{"compound": "trigonal YBiTe₂", "space_group": "P3m1, no. 156", "system": "[1-100], [0001] shear strain component = +3.6%", "method": "DFT-LDA", "remark": "doubtful", "density of states within about 0.4 eV of the Fermi level [states/eV per atom]": 0.495}